DFT results

crystal; symmetry; system; functional; remark; surface energy γ [J m⁻²]
ZrTiN2; P-6m2; (11-20) surface, 4.6 Å film; vdW-DF-cx; doubtful: it includes the strain energy of another functional's geometry; 3.10